{"compound": "α-cristobalite SiO2(101) surface with 4.9 single silanols/nm²", "system": "etch step (*O)2SiF2 + HBr(g) → (*O)SiBrF2 + *OH (HBr breaking the Si-O back bond; once the site has reacted with 1 HF), 1.63 nm² cell", "method": "RPBE//r2SCAN+rVV10", "remark": "r2SCAN+rVV10 missed its lab check on barriers", "activation energy from the adsorbed state [eV]": 1.53, "ΔETS vs. isolated reactants [eV]": 1.48, "reverse barrier [eV]": 0.73}
{"compound": "H-Si(100) surface (2×1, 1 H on each dimer atom)", "system": "etch step F2(g) → F (on a further Si and a further Si) + F (on a further Si), with the surface's Si-Si and Si-Si parted (the first reaction of F2 near the Si-O back bond of (*O)(*Si)(*SiH)SiH; O inserted in one of its back bonds), 1.18 nm² cell", "method": "r2SCAN+rVV10", "remark": "this method missed its lab check on barriers; another bond may react more easily; no saddle was found", "barrier height above the first point on the reaction path [eV]": 0.00}